With DFT (PBEsol), we obtain for a neutral vacant Fe site (4-fold site) in magnesium iron phosphide MgFe6P4 (space group P-6m2, No. 187) (33-atom cell, chemical potentials of the pure elements) a formation energy E_f of 1.3 eV. With BEEF-vdW, we obtain for a Mg dopant on a Sn site in silver tin antimonide Ag6SnSb (space group P4/mmm, No. 123) (1/4 substitution) (remark: doubtful: it includes the strain energy of another functional's geometry) a substitution energy of -0.3 eV. Calculations on L12 Ni3Sn (space group Pm-3m) with HISS yield an electronic density of states near the Fermi level (within about 0.4 eV) of 0.438 states/eV per atom. Calculations on Zn substituting for In (site 2 of 3) in Ca2AgIn8 (space group P4/mmm) (1 in 32) with HSE06 hybrid DFT yield an electronic density of states near the Fermi level (within about 0.4 eV) of 0.373 states/eV per atom. With DFT-LDA, we obtain for a Ta dopant on a Pt site in sudovikovite (PtSe2) (1/18 substitution) (remark: doubtful: it includes the strain energy of another functional's geometry) a substitution energy of -0.2 eV. Calculations on the NaCNS (010) surface (space group Pnma, No. 62) (slab thickness = 10.0 Å) with r2SCAN+D3(BJ) yield a VBM depth below vacuum of 5.9 eV. Calculations on a neutral Zn vacancy (site 4 of 5) in Y2AuZn7 (space group P-4m2) (30-atom cell, from the pure elements) with DFT (PBEsol) yield a formation energy E_f of 1.2 eV. Calculations on the (110) surface of Rh3Pt (space group P4/mmm) (5.7 Å film) with r2SCAN meta-GGA yield an average distance from each atom to its closest neighbor of 2.643 Å, a height difference between the highest and lowest nuclei in the film of 3.768 Å and a minimum interatomic distance of 2.615 Å.